[r²SCAN] Ta3B2As [P63/mmc]: heat of formation = -0.7 eV atom⁻¹
[r²SCAN] Al2RuMn [P4/mmm]: heat of formation = -0.6 eV atom⁻¹
[r²SCAN] SnMgAc2O6 [P21/c]: heat of formation = -3.1 eV atom⁻¹
[r²SCAN] ZnRh5Y6 [Immm]: heat of formation = -0.8 eV atom⁻¹
[r²SCAN] InPd6Ca5 [Immm]: heat of formation = -0.7 eV atom⁻¹
[r²SCAN] Sn4Ga3CuBa2 [P-4m2]: heat of formation = -0.4 eV atom⁻¹
[r²SCAN] CuNi3Co2 [P4/mmm]: heat of formation = 0.0 eV atom⁻¹
[r²SCAN+rVV10] V2PdTe6 [C2/m]: heat of formation = -0.4 eV atom⁻¹